Simulation summary

Q: What does LDA give for RbNa2H3 (Immm)?
A: The Debye temperature ΘD from the average sound velocity is 340.3 K.

Task: estimate the optB88-vdW result for SnPbBa₂Se₃S (Pm).
Answer: Debye temperature ΘD from the average sound velocity 206.8 K

Task: estimate the optB88-vdW result for Ca2BiCl (R-3m).
Answer: Debye temperature ΘD from the average sound velocity 177.1 K

Task: estimate the MACE-MPA-0 (machine-learned potential) result for SnHfZn₂O₆ (P2₁/c).
Answer: Debye temperature ΘD from the average sound velocity 488.0 K

Task: estimate the MACE-MPA-0 (machine-learned potential) result for ZnSrBaO₂Br₂ (Cm).
Answer: Debye temperature ΘD from the average sound velocity 207.4 K

Q: What does PBEsol give for Ba₃SiS₅ (I4/mcm)?
A: The Debye temperature ΘD from the average sound velocity is 275.3 K.

Q: What does PBEsol give for Cs5AuBr4 (I4/mmm)?
A: The Debye temperature ΘD from the average sound velocity is 105.0 K.

Q: What does PBEsol give for Zn₄HgSTe₄ (I-4)?
A: The Debye temperature ΘD from the average sound velocity is 215.1 K.